We ran DFT-HSE06 on MgBeTeS [P3m1, No. 156] and found that its volume is 22.8 Å³ per atom.

We ran r²SCAN+rVV10 on Pb2Bi2Te5 [P-3m1, No. 164] and found that its volume is 35.2 Å³ per atom.

We ran DFT-PBE on LiNiGa2 [Fm-3m, No. 225] and found that its volume is 13.0 Å³ per atom.

We ran r²SCAN+rVV10 on Cs2CuCo(CN)6 [Fm-3m, No. 225] (no spin) and found that its volume is 17.5 Å³ per atom.